Computed values

HSE06 run on orthorhombic LaCuS2 (Pmma, #51) finished: E_form = -1.53 eV per atom
MS2 run on cubic MgPd2As (Fm-3m, #225) finished: average volume per atom = 15.3 A^3/atom